Calculated properties

Q: What does r2SCAN-L give for the W-Ru-Rh-Pt compound WRuRhPt (space group Pmmm, #47)?
A: The average volume per atom is 14.7 Å^3/atom.